## BaAuP in P63/mmc, n-type carriers
r2SCAN + SOC results
remark: The undoped crystal's own electrons and holes change the coefficient by 10 μV/K or more up to 10²⁰ per cm³ at 300 K, up to 10²⁰ at 600 K and up to 10²¹ at 900 K, and the second set's often at heavier doping and lower temperature too. Those values hang on the overlap, and on giving electrons and holes the same relaxation time. r2SCAN can close a real gap
Seebeck coefficient S at T = 900 K and doping concentration 1e+18 cm⁻³: -32 uV/K
Seebeck coefficient S at T = 900 K and doping concentration 1e+19 cm⁻³: -34 uV/K
Seebeck coefficient S at T = 900 K and doping concentration 1e+20 cm⁻³: -49 uV/K
Seebeck coefficient S at T = 900 K and doping concentration 1e+21 cm⁻³: -77 uV/K

## C10H10LiNO3 in C2
r2SCAN and r2SCAN+rVV10 results
static ε_r: 4

## cobalt orthoborate in P21212
r2SCAN+U results
root-mean-square displacement of cobalt atoms along a at 298 K: 0.073 Å
square root of the b-axis mean-square displacement of Co at 298 K: 0.073 Å
u_rms,∥c(Co, 298 K): 0.074 Å
root-mean-square displacement of boron atoms along a at 298 K: 0.065 Å
square root of the b-axis mean-square displacement of B at 298 K: 0.073 Å
u_rms,∥c(B, 298 K): 0.073 Å

## Cu2InAlSe3S in P1, n-type carriers
HSE06 + SOC results
peak relaxation-time-normalized power factor at room temperature: 1.6 ×10¹⁰ W/(m K² s)
peak relaxation-time-normalized power factor at 600 K: 4.2 ×10¹⁰ W/(m K² s)
peak relaxation-time-normalized power factor at 900 K: 7.6 ×10¹⁰ W/(m K² s)